Computed values

Task: estimate the BLYP result for Si2SnGe (#12) (remark: doubtful: a label or description may not fit the structure that was computed).
Answer: density of states within about 0.2 eV of the Fermi energy 0.525 states/eV per atom

Q: What does HSE give for Rh5Ag (#65)?
A: The density of states within about 0.2 eV of the Fermi energy is 1.034 states/eV per atom.

Q: What does DFT-LDA give for HfAlGe (#63) (under biaxial strain of +1.5% in the (001) plane, other dimensions fixed)?
A: The density of states within about 0.2 eV of the Fermi energy is 0.428 states/eV per atom, the strain energy per atom is 5.805 meV/atom and the ⟨σ∥⟩ (tension positive) is 3.624 GPa.

Task: estimate the r²SCAN result for Nb4P5 (#87) ((001) plane strained biaxially by +0.5%).
Answer: density of states within about 0.2 eV of the Fermi energy 0.509 states/eV per atom

Q: What does GGA-PBEsol give for CsTcF6 (R-3m) (remark: doubtful: a missing or small moment may come from starting with too little spin, or none)?
A: The density of states within about 0.2 eV of the Fermi energy is 2.007 states/eV per atom.

Q: What does optPBE-vdW give for WB (#141) (lattice parameters set to MnB values)?
A: The density of states within about 0.2 eV of the Fermi energy is 0.233 states/eV per atom.

Q: What does MVS give for Co2HfSi2 (#139) (uniaxial strain ∥ [110]: +1%)?
A: The density of states within about 0.2 eV of the Fermi energy is 0.570 states/eV per atom.

Task: estimate the DFT-LDA result for Nb2MoSiGe5 (#5).
Answer: density of states within about 0.2 eV of the Fermi energy 0.377 states/eV per atom

Task: estimate the TPSS result for ZrNiCuIn (#216).
Answer: density of states within about 0.2 eV of the Fermi energy 0.429 states/eV per atom and mean carrier speed at the Fermi energy 3.937 10⁵ m/s

Q: What does GGA-PBEsol give for Cr4NiGaC2 (#187) (uniaxial strain ∥ [11-20]: +0.75%)?
A: The density of states within about 0.2 eV of the Fermi energy is 1.019 states/eV per atom, the strain energy per atom is 0.525 meV/atom and the uniaxial stress σ (positive in tension) is 2.275 GPa.

Q: What does HSE give for WSi (#129)?
A: The density of states within about 0.2 eV of the Fermi energy is 0.174 states/eV per atom and the mean carrier speed at the Fermi energy is 5.627 10⁵ m/s.

Q: What does optB88-vdW give for Ti3SiO (#221)?
A: The density of states within about 0.2 eV of the Fermi energy is 1.506 states/eV per atom.

Q: What does GGA-PBEsol give for Nb3Ru4Ti (#139) (lattice parameters set to Nb3Ru4Cu values)?
A: The density of states within about 0.2 eV of the Fermi energy is 1.261 states/eV per atom.

Task: estimate the DFT-LDA result for SrAuAl2Ge (#107) (at a pressure of 0.5 GPa).
Answer: density of states within about 0.2 eV of the Fermi energy 0.257 states/eV per atom

Task: estimate the GGA-PBEsol result for Fe4RhPd2Ni (#123).
Answer: density of states within about 0.2 eV of the Fermi energy 0.836 states/eV per atom, spin polarization near the Fermi level -34.28 %, highest spin magnetic moment among all atomic sites 2.775 μ_B, magnetocrystalline anisotropy K per atom (K > 0 for an easy axis) 0.079 meV/atom, magnetocrystalline anisotropy energy density (positive for an easy axis) 1.015 MJ/m³ and M_orb for the most magnetic atomic species 0.060 μ_B

Q: What does DFT-LDA give for Mo6SnSi (#123)?
A: The density of states within about 0.2 eV of the Fermi energy is 0.877 states/eV per atom.

Task: estimate the DFT-LDA result for TaCo4Al3 (#123).
Answer: density of states within about 0.2 eV of the Fermi energy 0.402 states/eV per atom

Q: What does AM05 give for WPt2Co (#63) (at a pressure of 6 GPa)?
A: The density of states within about 0.2 eV of the Fermi energy is 0.921 states/eV per atom, the spin polarization near the Fermi level is -24.84 % and the highest spin magnetic moment among all atomic sites is 0.324 μ_B.

Task: estimate the GGA-PBEsol result for YNiGe2 (#63) ((010) plane strained biaxially by +3%).
Answer: density of states within about 0.2 eV of the Fermi energy 0.389 states/eV per atom, strain energy per atom 10.70 meV/atom and ⟨σ∥⟩ (tension positive) 3.529 GPa

Q: What does r²SCAN-L give for Nb6C3N (R3)?
A: The density of states within about 0.2 eV of the Fermi energy is 0.535 states/eV per atom.

Q: What does rev-vdW-DF2 give for NdS3 (#63)?
A: The density of states within about 0.2 eV of the Fermi energy is 0.671 states/eV per atom, the spin polarization near the Fermi level is 73.56 % and the highest spin magnetic moment among all atomic sites is 2.807 μ_B.

Q: What does GGA-PBEsol give for NbWMo2 (#225)?
A: The density of states within about 0.2 eV of the Fermi energy is 0.491 states/eV per atom and the mean carrier speed at the Fermi energy is 6.966 10⁵ m/s.

Q: What does MS1 give for CsCl-type PdAl (lattice parameters set to PdGa values)?
A: The density of states within about 0.2 eV of the Fermi energy is 0.312 states/eV per atom and the mean carrier speed at the Fermi energy is 9.971 10⁵ m/s.

Q: What does HSE give for Hf5Bi4 (#87) ((001) plane strained biaxially by +0.8%)?
A: The density of states within about 0.2 eV of the Fermi energy is 0.687 states/eV per atom, the strain energy per atom is 1.126 meV/atom and the ⟨σ∥⟩ (tension positive) is 0.948 GPa.

Q: What does r²SCAN give for RuPt2NiAl4 (Cmmm) (+2% biaxial strain in the (010) plane, other dimensions held)?
A: The density of states within about 0.2 eV of the Fermi energy is 0.383 states/eV per atom, the strain energy per atom is 13.56 meV/atom and the ⟨σ∥⟩ (tension positive) is 7.654 GPa.

Task: estimate the HSE result for SrPdCuAsSb (#129) (remark: doubtful).
Answer: density of states within about 0.2 eV of the Fermi energy 0.324 states/eV per atom

Q: What does OFR2 give for VSi (#198)?
A: The density of states within about 0.2 eV of the Fermi energy is 0.475 states/eV per atom.

Q: What does r²SCAN+SOC give for Ag5Pt2 (I4/mmm)?
A: The density of states within about 0.2 eV of the Fermi energy is 0.510 states/eV per atom.

Task: estimate the HSE result for YB6 (#221) ((110) plane strained biaxially by -1%).
Answer: density of states within about 0.2 eV of the Fermi energy 0.104 states/eV per atom

Q: What does r²SCAN give for Ir2AgCuAl6 (P3m1)?
A: The density of states within about 0.2 eV of the Fermi energy is 0.235 states/eV per atom.

Task: estimate the GGA-PBEsol result for Fe2Si (#164) ((0001) plane strained biaxially by -1%).
Answer: density of states within about 0.2 eV of the Fermi energy 0.582 states/eV per atom, spin polarization near the Fermi level 53.87 %, highest spin magnetic moment among all atomic sites 2.505 μ_B, magnetocrystalline anisotropy K per atom (K > 0 for an easy axis) -0.034 meV/atom, magnetocrystalline anisotropy energy density (positive for an easy axis) -0.531 MJ/m³ and M_orb for the most magnetic atomic species 0.015 μ_B

Q: What does DFT-LDA give for orthorhombic CrB?
A: The density of states within about 0.2 eV of the Fermi energy is 0.678 states/eV per atom and the mean carrier speed at the Fermi energy is 3.379 10⁵ m/s.